Computed values

Compound	Case	Theory	Nearest surface Ru distance from adsorbate O [Å]	d(C–H) in the adsorbate [Å]	d(C–O) in the adsorbate [Å]
CH₃O on Ru(0001) with 9.8 preadsorbed O atoms per nm²	simulation cell of 1.02 nm² in the surface plane	rev-vdW-DF2	2.13	1.10	1.44